Simulation summary

We ran ωB97M-V/SMD//B3LYP-D4 on the reaction SiF₃-OGa(OH)₂(H₂O) + H₃PO₄ (aqueous Si–O cleavage, Ga silicate cluster model) (3 further explicit waters, etchant at 1 mol/L, associative path) (remark: this method missed its lab check; the change with temperature is unreliable; the metal has fewer neighbors than in many solids, so may react far more easily than its film; the metal may hold too few waters; forms with a further bridge, which can be much lower, were left out) and found that its free energy of activation ΔG_act (80 °C, max. rise from reactants or any prior minimum) is 42.6 kJ/mol, its log₁₀(k_TST/s⁻¹) per bond (80 °C, [etchant] = 1 M) is 6.6, its free energy of activation ΔG_act (160 °C, max. rise from reactants or any prior minimum) is 49.3 kJ/mol and its log₁₀(k_TST/s⁻¹) per bond (160 °C, [etchant] = 1 M) is 7.0.
We ran ωB97M-V/SMD//B3LYP-D4 on the aqueous oxidation of the Ge-Ge bond of GeH(GeH3)(OH)-GeH3 (a cluster model of germanium) by peracetic acid with HF (3 further explicit waters, etchant at 1 mol/L, its parts already together, multistep oxidation) (remark: this method missed its lab check; the change with temperature is unreliable; B3LYP-D4 and ωB97M-V disagree, so the saddle may be misplaced; probably too high, as this functional overestimates saddles with a long O-O bond; ωB97M-V's barriers for Ge and SiGe are far above those from measured etch rates) and found that its free energy of activation ΔG_act (80 °C, max. rise from reactants or any prior minimum) is 119.6 kJ/mol and its decadic logarithm of the Eyring–Polanyi rate per bond in s⁻¹ at 80 °C with the pre-formed etchant complex at 1 mol dm⁻³ is -4.8.
When the H₃PO₄-mediated scission of the Si–O bond of Si(CF₃)(OH)₂-OSiH₃, a cluster model of a low-κ film or a silane monolayer, in water (3 further explicit waters, etchant at 1 mol/L, associative path) is calculated with ωB97M-V/SMD//B3LYP-D4 (remark: this method missed its lab check; the change with temperature is unreliable), the free energy of activation ΔG_act (80 °C, max. rise from reactants or any prior minimum) is 60.1 kJ/mol, the log₁₀(k_TST/s⁻¹) per bond (80 °C, [etchant] = 1 M) is 4.0, the free energy of activation ΔG_act (160 °C, max. rise from reactants or any prior minimum) is 78.5 kJ/mol and the log₁₀(k_TST/s⁻¹) per bond (160 °C, [etchant] = 1 M) is 3.5.
We ran ωB97M-V/SMD//B3LYP-D4 on the aqueous cleavage of the Si-Si bond of SiF3-SiH3 (a cluster model of silicon) by acid hydrolysis with H3O⁺ (3 further explicit waters, etchant at 1 mol/L, associative path) (remark: this method missed its lab check; the change with temperature is unreliable; probably too high, as the hydronium must stay beside the bond) and found that its free energy of activation ΔG_act (80 °C, max. rise from reactants or any prior minimum) is 181.4 kJ/mol, its log₁₀(k_TST/s⁻¹) per bond (80 °C, [etchant] = 1 M) is -14.0, its free energy of activation ΔG_act (160 °C, max. rise from reactants or any prior minimum) is 198.3 kJ/mol and its log₁₀(k_TST/s⁻¹) per bond (160 °C, [etchant] = 1 M) is -11.0.
We ran ωB97M-V/SMD//B3LYP-D4 on aqueous-phase scission of the molybdenum–oxygen bond in MoO₂(OH)-OMoO₂OH (a molecular model for MoO₃) by HF (no further explicit waters, etchant at 1 mol/L, a path on which the metal first binds the new group) (remark: this method missed its lab check; the change with temperature is unreliable; the metal has fewer neighbors than in many solids, so may react far more easily than its film; the metal may hold too few waters; ωB97M-V's barriers on metals are below measured ones; forms with a further bridge, which can be much lower, were left out) and found that its free energy of activation ΔG_act (80 °C, max. rise from reactants or any prior minimum) is 48.6 kJ/mol and its log₁₀(k_TST/s⁻¹) per bond (80 °C, [etchant] = 1 M) is 5.7.
We ran ωB97M-V/SMD//B3LYP-D4 on the breaking of the Si-N bond by H₂PO₄⁻(aq) in SiN_x modeled as the cluster Si(NH₂)(OH)₂-NH₂ (3 further explicit waters, etchant at 1 mol/L, associative path) (remark: this method missed its lab check; the change with temperature is unreliable; ωB97M-V's Si-N barriers are far below those from measured etch rates) and found that its free energy of activation ΔG_act (80 °C, max. rise from reactants or any prior minimum) is 38.7 kJ/mol, its log₁₀(k_TST/s⁻¹) per bond (80 °C, [etchant] = 1 M) is 7.1, its free energy of activation ΔG_act (160 °C, max. rise from reactants or any prior minimum) is 55.8 kJ/mol and its log₁₀(k_TST/s⁻¹) per bond (160 °C, [etchant] = 1 M) is 6.2.
When the aqueous oxidation of the Si-Ge bond of Si(OH)3-GeH3 (a cluster model of SiGe) by H2O2 with HF (3 further explicit waters, etchant at 1 mol/L, its parts already together, multistep oxidation) is calculated with ωB97M-V/SMD//B3LYP-D4 (remark: this method missed its lab check; the change with temperature is unreliable; ωB97M-V's barriers for Ge and SiGe are far above those from measured etch rates), the free energy of activation ΔG_act (80 °C, max. rise from reactants or any prior minimum) is 113.1 kJ/mol and the decadic logarithm of the Eyring–Polanyi rate per bond in s⁻¹ at 80 °C with the pre-formed etchant complex at 1 mol dm⁻³ is -3.9.
We ran ωB97M-V/SMD//B3LYP-D4 on the aqueous cleavage of the Al-O bond of AlF2(H2O)-OAl(OH)2(H2O) (a cluster model of Al2O3) by OH⁻ (3 further explicit waters, etchant at 1 mol/L, hydrolysis) (remark: this method missed its lab check; the change with temperature is unreliable; the metal has fewer neighbors than in many solids, so may react far more easily than its film; the metal may hold too few waters; ωB97M-V's barriers on metals are below measured ones; forms with a further bridge, which can be much lower, were left out) and found that its free energy of activation ΔG_act (80 °C, max. rise from reactants or any prior minimum) is 23.0 kJ/mol and its log₁₀(k_TST/s⁻¹) per bond (80 °C, [etchant] = 1 M) is 9.5.
We ran ωB97M-V/SMD//B3LYP-D4 on H₃PO₄-promoted hydrolytic cleavage of the Si–O bond of Si(NH₂)(OH)₂-OSiH₃ (a cluster representing silicon oxynitride) in water (3 further explicit waters, etchant at 1 mol/L, associative path) (remark: this method missed its lab check; the change with temperature is unreliable; probably overstates the barrier, as another protonated group would leave first; rough, as its top isn't a saddle) and found that its Gibbs free energy barrier at 80 °C (largest rise from the reactants or any preceding minimum, including off-path minima) is 55.7 kJ/mol, its log₁₀(k_TST/s⁻¹) per bond (80 °C, [etchant] = 1 M) is 4.6, its Gibbs free energy barrier at 160 °C (largest rise from the reactants or any preceding minimum, including off-path minima) is 60.4 kJ/mol and its log₁₀(k_TST/s⁻¹) per bond (160 °C, [etchant] = 1 M) is 5.7.
We ran ωB97M-V/SMD//B3LYP-D4 on H₃O⁺-mediated Hf–O bond hydrolysis in Hf(OH)₃–OHf(OH)₃ (HfO₂ cluster model) in aqueous solution (4 further explicit waters, etchant at 1 mol/L, hydrolysis) (remark: this method missed its lab check; the change with temperature is unreliable; the metal has fewer neighbors than in many solids, so may react far more easily than its film; the metal may hold too few waters; ωB97M-V's barriers on metals are below measured ones; forms with a further bridge, which can be much lower, were left out) and found that its free energy of activation ΔG_act (80 °C, max. rise from reactants or any prior minimum) is 61.1 kJ/mol, its log₁₀(k_TST/s⁻¹) per bond (80 °C, [etchant] = 1 M) is 3.8, its free energy of activation ΔG_act (160 °C, max. rise from reactants or any prior minimum) is 62.3 kJ/mol and its log₁₀(k_TST/s⁻¹) per bond (160 °C, [etchant] = 1 M) is 5.4.
We ran ωB97M-V/SMD//B3LYP-D4 on aqueous-phase scission of the gallium–arsenic bond in Ga(OH)₂(H₂O)-AsH₂ (a molecular model for GaAs) by HCl (3 further explicit waters, etchant at 1 mol/L, its parts already together, a path on which the metal first binds the new group) (remark: this method missed its lab check; the change with temperature is unreliable; the metal has fewer neighbors than in many solids, so may react far more easily than its film; the metal may hold too few waters; ωB97M-V's barriers on metals are below measured ones) and found that its free energy of activation ΔG_act (80 °C, max. rise from reactants or any prior minimum) is 82.8 kJ/mol and its decadic logarithm of the Eyring–Polanyi rate per bond in s⁻¹ at 80 °C with the pre-formed etchant complex at 1 mol dm⁻³ is 0.6.
When Si–O bond cleavage in Si(OSiH₃)₂(OH)-OH (SiO₂ cluster model) by two HF molecules in aqueous solution (3 further explicit waters, etchant at 1 mol/L, its parts already together, associative path) is calculated with ωB97M-V/SMD//B3LYP-D4 (remark: this method missed its lab check; the change with temperature is unreliable), the free energy of activation ΔG_act (80 °C, max. rise from reactants or any prior minimum) is 72.5 kJ/mol and the decadic logarithm of the Eyring–Polanyi rate per bond in s⁻¹ at 80 °C with the pre-formed etchant complex at 1 mol dm⁻³ is 2.1.